Calculated properties

Crystal	System	Functional	Remark	¹⁷O quadrupole coupling constant (C_Q) [MHz]	Asymmetry parameter of the nuclear quadrupole interaction
amorphous InGaZnO4 (cooled at 3 K/ps)	O atom (bonded to 3 In and 1 Ga; 2.99 Å from the defect) at interstitial H (charge -1; as a hydroxyl; nearest metals Ga at 2.4 Å, In at 2.5 Å, In at 2.8 Å, In at 3.2 Å and Zn at 3.3 Å)	r2SCAN meta-GGA	such values missed their lab check; a learned potential made the glass; it may ionize in a larger cell; metals trap two of the electrons, and in HSE06 such forms are almost never as stable as charge +1; includes a lasting rearrangement of the glass; the sign means little, as η is near 1	1.14	0.92